First-principles data

Task: estimate the PBEsol+DMFT at 600 K result for KCuPO4·H2O (P21/c).
Answer: proportion of states on the magnetic ions at that gap's poorer edge 41 %